Task: estimate the HSE06 ΔSCF on r2SCAN+rVV10 geometries result for a Sr atom (in C10H15Sr; bonded to 5 C, and to 4 O of the surface) of reacted Sr(C5Me5)2 (split into C10H15Sr (on O) and C10H16 (with H from the slab, with no bond to the surface)) on low-cristobalite SiO2 (101) facet terminated by single silanols at 4.9/nm² (0.61 nm⁻² coverage) (remark: not checked against measurements; other products may be lower).
Answer: core-level Sr 3d5/2 binding-energy shift (relative to Sr bonded to 10 C in gaseous Sr(C5Me5)2) -0.22 eV